Simulation summary

Ge(100)-(2×1) with two H per dimer, one on each dimer atom, inhibitor layer of (dimethylamino)trimethylsilane (bound by SiMe3(NMe2) + H* → SiC3H9* + C2H7N), slab cell with a surface area of 1.28 nm² by ωB97M-V//r2SCAN+rVV10 (remark: r2SCAN+rVV10 missed its lab check on layers' densities and losses; the full layer is unfavourable at 200 °C and 100 Pa; this layer may not form) -> reaction energy per additional molecule on increasing the coverage from 2.3 to 3.1 nm⁻² 0.33 eV, reaction energy per additional molecule on increasing the coverage from 3.1 to 3.9 nm⁻² 2.46 eV
amorphous In-Ga-Zn-O (In:Ga:Zn = 1:4:1), Ga atom (bonded to 4 O; 3.18 Å from the defect) at interstitial H (charge -1; as a hydroxyl; nearest metals Ga at 2.4 Å, Zn at 2.6 Å, In at 2.8 Å, In at 2.9 Å and Ga at 3.2 Å) by LAK on r2SCAN geometries (remark: such values missed their lab check; a learned potential made the glass; metals trap two of the electrons, and in HSE06 such forms are almost never as stable as charge +1; the sign means little, as η is near 1) -> nuclear quadrupole coupling constant C_Q of ⁷¹Ga 12.3 MHz
two-atom system of uncharged I and Ba in free space, head-on impact, CM-frame energies, lowest electronic state obtained by scalar-relativistic MP2 (remark: not checked against measurements; less sure, as one determinant describes the pair poorly) -> distance of closest approach at 1000 eV 0.754 Å
intermediate in the aqueous cleavage of the Al-O bond of Al(OH)2(H2O)-OAl(OH)2(H2O) (a cluster model of Al2O3) by acetic acid, 3 further explicit waters, etchant at 1 mol/L, a path on which the metal first binds the new group; at this point: with the bond whole and a new group other than water on the metal by ωB97M-V/SMD//B3LYP-D4 -> Wiberg bond index (WBI) for the Al-O bond to the departing group 0.44, charge of the central Al in Knizia's intrinsic atomic orbital scheme 1.51 e, IAO atomic charge on the departing O atom -0.91 e
gas-phase ion-pair formation e⁻ + ZnEt(OSiMe3) → ZnEt⁺ + OSiMe3⁻ + e⁻ by r2SCAN-D4//ωB97X-D3(BJ) (remark: not checked against measurements) -> minimum energy thermochemically required for the reaction at 0 K 8.69 eV
gas-phase reaction HN(CH3)2 + SiF(OSiH3)3 → HF + Si(OSiH3)3(N(CH3)2), second reactant: a molecular model of a fluoride; surface modeled: silica by ωB97X-D3(BJ) -> length of the reacting H–N bond in the first reactant 1.01 Å, MBO of the reacting H–N bond in reactant 1 0.98, R_Si–F (reacting bond in reactant 2) 1.58 Å, BO_Mayer(Si–F) of the reacting bond in reactant 2 1.22, Hirshfeld atomic charge of Si at the reaction center in reactant 2 0.63 e
amorphous In-Ga-Zn-O (In:Ga:Zn = 1:1:2), Ga atom (bonded to 4 O; 3.60 Å from the defect) at interstitial H (charge -1; as a hydroxyl; nearest metals Ga at 2.4 Å, In at 2.6 Å, Zn at 2.9 Å, Ga at 3.1 Å and Ga at 3.3 Å) by LAK on r2SCAN geometries (remark: such values missed their lab check; a learned potential made the glass; metals trap two of the electrons, and in HSE06 such forms are almost never as stable as charge +1; includes a lasting rearrangement of the glass; the sign means little, as η is near 1) -> nuclear quadrupole coupling constant C_Q of ⁷¹Ga -19.4 MHz
the first transition state in the aqueous cleavage of the Si-N bond of Si(OH)3-NH2 (a cluster model of silicon nitride) by acid hydrolysis with H3O⁺, no further explicit waters, etchant at 1 mol/L, associative path; at this point: Si-O forms by B3LYP-D4/C-PCM -> length of the Si–N bond to the leaving group 1.840 Å, imaginary frequency magnitude 131 cm^-1, Si···O distance for the bond being formed 2.631 Å, bond angle between the attacking and departing groups 174 deg
IrF6 adsorbed on Ir(111) precovered with 9.7 F per nm², 1.03 nm² cell by rev-vdW-DF2 -> Bader net charge Q_ads -0.68 e, ΔΦ_ads 0.29 eV, highest-frequency harmonic mode of the adsorbate 669 cm^-1
interstitial O₂ in amorphous In-Zn-O (In:Zn = 5:1), site next to a void, relaxing at q = 0 to triplet O₂ with no O–metal bonds, Fermi level at the CBM, referenced to gas-phase O₂ by r2SCAN (remark: a learned potential made the glass; not checked against measurements, and a related check on crystals missed; without dispersion; one site in one model; in a larger cell the conduction band may take its electrons) -> defect formation energy, q = -2 1.22 eV
otherwise clean GaAs(111)A-2×2, reaction H* + H* → H2(g) (recombinative desorption) at two bonded surface atoms (Ga-H and As-H), 1.66 nm² cell by r2SCAN+rVV10 (remark: not checked against measurements) -> reaction energy with products at infinite separation -0.10 eV, reaction energy to the adsorbed products, before desorption -0.14 eV, energy of desorption of the gaseous product 0.05 eV
anatase TiO₂ (I4₁/amd), Ag incorporated on the Ti sublattice by r2SCAN (remark: the spin is unsure) -> local magnetic moment on the Ag atom in charge state -1, within its PAW sphere 0.78 μ_B, local magnetic moment on the Ag atom in charge state -2, within its PAW sphere 0.47 μ_B
wurtzite ZnO (P63mc), Li on Zn's site next to a vacancy of O, charge -1, atom: Zn with 3 O at 2.02 Å and 2 Zn at 2.67 to 2.68 Å, 1.7 Å from the defect by r2SCAN (remark: the vacancy's electrons may be shared out unevenly) -> ground-state Bader charge of Zn 0.87 e, defect-induced change in the Bader charge on zinc -0.40 e
S substituting for Al at the (112)[1-10] symmetric tilt grain boundary in θ-CuAl2, one solute atom per 0.83 nm² by r2SCAN (remark: not checked against measurements; the fracture surfaces are metastable) -> ΔW_sep per solute atom (Rice-Wang), as-cleaved solute site, negative for embrittlement -1.47 eV, change in work of separation per area, solute retained at the site exposed by cleavage -0.28 J/m2, as-cleaved fracture-surface segregation energy relative to substitutional solute in bulk CuAl₂ (negative = attractive) -1.90 eV
gas-phase ion-pair formation e⁻ + ZnH(iPr) → Zn(iPr)⁺ + H⁻ + e⁻ by CCSD(T)//ωB97X-D3(BJ) (remark: not checked against measurements) -> minimum energy thermochemically required for the reaction at 0 K 9.30 eV
Si₀.₅Ge₀.₅(100)-(2×1), one H per dimer atom, with 4.9 H per nm² then replaced by Br, A = 1.23 nm² per surface cell by r2SCAN+rVV10 (remark: one random arrangement of the alloy) -> total number of ruptured back bonds in the cell 0.0
W(CH₃)₂(CH) on W(110) by rev-vdW-DF2 -> shortest adsorbate-surface W-W bond length 2.54 Å, d(C_ads–W_surf), shortest 2.18 Å, d(H_ads–W_surf), shortest 2.10 Å, maximum W-C bond length within the adsorbate 2.15 Å, length of the C–H bond in the adsorbed state 1.15 Å
elementary step *SiOC(CH₃)(CHC(CH₃)(O)) → *acac + *Si over Mo(110), acac: acetylacetonate by harmonic transition-state theory on rev-vdW-DF2 (remark: this method missed its lab check on barriers; the saddle has no imaginary mode on a rigid slab) -> log10 of the forward rate constant in s⁻¹ at 200 °C 13.0, log10 of the forward rate constant in s⁻¹ at 300 °C 13.0, log10 of the forward rate constant in s⁻¹ at 400 °C 13.0, base-10 logarithm of the per-site reverse rate constant in s⁻¹ at 300 °C and unit coverages 4.7
amorphous In-Ga-Zn oxide (In:Ga:Zn = 2:1:1), Zn atom (with a share of the trapped electrons; neighbours O at 1.93, 2.01 and 2.22 Å; nearest metal Ga at 2.37 Å; 4.56 Å from the defect) at an O vacancy holding one H (charge -1; as H on metal; the missing O was bonded to 3 In and 1 Ga; nearest metals In at 1.8 Å, In at 2.4 Å, Ga at 2.6 Å, In at 3.5 Å and In at 3.6 Å) by LAK on r2SCAN geometries (remark: such values missed their lab check; a learned potential made the glass; it may ionize in a larger cell; metals trap two of the electrons, and in HSE06 such forms are almost never as stable as charge +1; includes a lasting rearrangement of the glass; the sign means little, as η is near 1) -> zinc-67 quadrupolar coupling C_Q 26.7 MHz, quadrupole asymmetry parameter η 0.95
gas-phase abstraction Ni(tmeda)Cl2 + OH → Ni(CH3N(CH3)CH2CHN(CH3)CH3)Cl2 + H2O, tmeda: tetramethylethylenediamine by transition-state theory with Eckart tunneling on PW6B95-D3(BJ)//ωB97X-D3(BJ) (remark: not checked against measurements; spin-contaminated) -> log10 of the high-pressure-limit rate constant (cm³ molecule⁻¹ s⁻¹) at 100 °C -15.7, log10 of the high-pressure-limit rate constant (cm³ molecule⁻¹ s⁻¹) at 200 °C -15.3, log10 of the high-pressure-limit rate constant (cm³ molecule⁻¹ s⁻¹) at 300 °C -15.0, log10 of the high-pressure-limit rate constant (cm³ molecule⁻¹ s⁻¹) at 400 °C -14.8
Ru(0001), with a quarter layer of O in hcp hollows (2×2), after adsorbing 15.9 F per nm², 1.01 nm² cell by rev-vdW-DF2//r2SCAN+rVV10 (remark: a rebuilt layer, which a real surface needn't reach; r2SCAN+rVV10 missed its lab check on level shifts) -> work function (WF) 7.65 eV, change in surface work function compared with the surface before modification 2.21 eV
amorphous Al₂O₃ with 7.2×10¹⁴ OH/cm², reaction O-H* + MoO2Cl2 → O-MoO2Cl* + HCl at a full inhibitor layer of (diethylamino)trimethylsilane (bound by SiMe3(NEt2) + H* → SiC3H9* + C4H11N; 2.7 per nm²), less one molecule per cell,, cell footprint 1.11 nm², gas pressure set to 10 Pa by transition-state theory on rev-vdW-DF2//r2SCAN+rVV10 (remark: not checked against measurements; one patch of a glass that a learned potential made; the slab has a lower form; with estimated vibrations) -> Arrhenius activation energy at 400 °C, relative to the adsorbed state 1.07 eV, log10 of the rate constant from the adsorbed state in s⁻¹ at 400 °C 5.2, base-10 logarithm of the reverse rate coefficient in s⁻¹ at 400 °C 8.5, Ea for desorption of the gaseous product (Arrhenius, 400 °C) 0.33 eV, decadic logarithm of the rate constant for release of the gaseous product from the surface in s⁻¹ at 400 °C 13.1, log10 of the reaction probability per surface collision at 400 °C -5.5
two-atom system of uncharged He and Al in free space, head-on impact, CM-frame energies, lowest electronic state obtained by scalar-relativistic PBE0 (remark: not checked against measurements) -> distance of closest approach at 1 eV 1.679 Å, distance of closest approach at 3 eV 1.312 Å, distance of closest approach at 10 eV 1.004 Å, distance of closest approach at 30 eV 0.764 Å, distance of closest approach at 100 eV 0.515 Å, distance of closest approach at 300 eV 0.3009 Å
TaN/Al₀.₆₇Sc₀.₃₃N/TaN stack in short circuit ((0001)-oriented wurtzite film, Ta-terminated (111) electrodes), film thickness 8 cation planes, less abundant cation ordered in zigzag chains, rock-salt-structured TaN strained in-plane to match the film, atomically sharp interfaces, single-domain state by TASK on r2SCAN+rVV10 geometries (remark: not checked against measurements; the electrode is strained by up to 5.4%; a band edge is near the Fermi level in r2SCAN+rVV10, so carriers may spill into the film) -> normal component of the electric field within the film (negative if directed against the polarisation) -4.4 MV/cm